Simulation summary

| Compound | Symmetry | Case | Functional | Remark | Result |
|---|---|---|---|---|---|
| Ag2AlGaO4 | P2/m | - | r2SCAN | doubtful | hole eff. mass (directional harmonic avg.) 0.801 m₀ |
| MgHgGe2P4 | I-4 | +1.2% uniaxial strain along [001] | PBEsol+D3 | - | effective mass of electrons 0.11 m₀ |
| CdHg3Te4 | Amm2 | - | Stillinger-Weber (force field) | - | cell volume per atom 33.8 Å3/atom |
| Hf5ZrRh4 | P4/mmm, #123 | - | r2SCAN | - | calculated band gap 0.00 eV |
| Ti2Ag3 | I4/mmm, #139 | 15 GPa | HSEsol | - | cell volume per atom 15.2 Å3/atom |
| Nb2W4C3N3 | P3m1, #156 | - | HSE06 | - | ΔHf -0.41 eV/atom |
| La3RuPb | Pm-3m, #221 | - | AM05 | - | near-Fermi-level density of states (DOS, window half-width ≈ 0.2 eV) 0.624 states/eV per atom |
| Hf2NiSi2 | C2/m, #12 | biaxial ε∥ = -2.4%, (001) plane | r2SCAN | - | near-Fermi-level density of states (DOS, window half-width ≈ 0.2 eV) 0.475 states/eV per atom; strain energy per atom 18.60 meV atom⁻¹; average in-plane normal stress (+ tensile, − compressive) -8.513 GPa |
| InVO4 | I41/a, #88 | shear strain of +1.5% between the [100] and [001] directions | PBEsol | - | calculated band gap 1.60 eV |
| La5Sn2O12 | C2/m, #12 | - | SevenNet-0 (machine-learned potential) | - | bulk modulus 122 GPa |
| La2BiSbO4Te2 | Amm2 | - | PBEsol | - | lattice constant a 5.663 Å; cell parameter along the b axis 5.663 Å; lattice parameter c 12.55 Å; crystal density 7.656 g cm⁻³; mean distance to the closest neighbouring atom 2.484 Å |
| C10H8BF2N2 | P-1, #2 | - | rVV10 | - | crystal density 1.559 g cm⁻³; mean distance to the closest neighbouring atom 1.182 Å; lattice constant a 6.728 Å; cell parameter along the b axis 8.237 Å; lattice parameter c 8.255 Å; average first-shell bond length around the F site 1.422 Å |
| LaMnSb2 | P4/nmm | - | AM05 | doubtful: it includes the strain energy of another functional's geometry | ΔHf -0.57 eV/atom |
| MgSnCl6 | P312, #149 | - | PET-MAD-S 1.6 (machine-learned potential) | - | ΔHf -1.45 eV/atom |
| Li2O | P42/mnm, #136 | - | PBEsol | - | effective mass of electrons 0.58 m₀ |
| La2Ta2C3 | C2/m, #12 | - | optPBE-vdW | - | cell volume per atom 17.8 Å3/atom |
| BaMoSe3 | P63/mmc | at 3 GPa | HSE06 | - | calculated band gap 0.00 eV |
| C3H20N4O10 | Fmm2, #42 | - | rVV10 | - | calculated band gap 4.46 eV |
| high-pressure clinoenstatite (MgSiO3) | - | +2% (100) biaxial strain, out-of-plane dimension fixed | revTPSS | - | median photon energy hν for optical transitions 12.39 eV |
| YScGa2N4 | I-4m2 | - | r2SCAN | - | calculated band gap 1.93 eV |
| LaRhTl4Si2 | P4/mmm | - | r2SCAN | - | bulk modulus 62 GPa |
| CaScPb6 | P4/mmm | - | r2SCAN | - | crystal density 9.664 g cm⁻³; mean distance to the closest neighbouring atom 3.385 Å; lattice constant a 4.876 Å; lattice parameter c 9.601 Å; average distance from the Pb site to its 12 nearest neighbors 3.430 Å |
| Ti5Al11 | P4mm, #99 | ε_[110] = +1.2%, uniaxial | MACE-MPA-0 (machine-learned potential) | - | cell volume per atom 15.8 Å3/atom |
| SnSi5C2 | Pmm2, #25 | - | PBEsol | - | near-Fermi-level density of states (DOS, window half-width ≈ 0.2 eV) 0.283 states/eV per atom |